Computed values

Within r²SCAN, P-site S at the 30° Ga-core Shockley partial in GaP (space group F$\bar{4}$3m) (Burgers vector 1/6⟨112⟩, line along ⟨110⟩, glide plane (111), core structure: glide set, with its core atoms paired along the line, one defect per 15.4 Å of line) is found to have a S nearest-neighbour distance at the dislocation core (q = +1) of 2.39 angstrom, a Löwdin Q(S), core site, charge state +1 of -0.08 e, a lowest-energy site to core center distance (q = +1) of 3.0 angstrom and an excess Voronoi volume of its most stable site in the clean dislocation core, for charge state +1 of -0.7 %.